| Compound | Case | Functional | Remark | Magnitude of the electrostatic potential step across it [V] | Thickness measured from the bottom atomic plane to the top atomic plane [angstrom] |
|---|---|---|---|---|---|
| SnS-type SiSe monolayer | lowest form kept from a search in a 2×2 cell, on the polar form's lattice, space group P1 | r2SCAN+rVV10 | not checked against measurements; only roughly relaxed, and may have returned to the polar or another known form | 0.15 | 4.03 |